{"compound": "low-cristobalite SiO2(101) (single-silanol coverage: 4.9 nm⁻²)", "system": "band of the O-H stretch of weakly hydrogen-bonded OH bonded to Si (the lower in wavenumber of 2 such; one mode per cell) at the reacting site after the step O-H* + HfCl4 → O-HfCl3* + HCl, 1.6 nm² cell", "method": "r2SCAN+rVV10", "remark": "such values missed their lab check in r2SCAN+rVV10; the product may have lower forms; rough for a hydrogen-bonded group", "anharmonicity-corrected wavenumber (Morse model) [cm-1]": 3417}
{"compound": "AlN(10-10) with 1 ML NH2 atop surface Al and 1 ML H atop surface N (one per site)", "system": "band of the N-H stretch of hydrogen-bonded NH bonded to three Al (one mode per cell) at the reacting site after the step N-H* + MoO2Cl2 → N-MoO2Cl* + HCl, 0.9 nm² cell", "method": "r2SCAN+rVV10", "remark": "the product may have lower forms; rough for a hydrogen-bonded group", "anharmonicity-corrected wavenumber (Morse model) [cm-1]": 3004}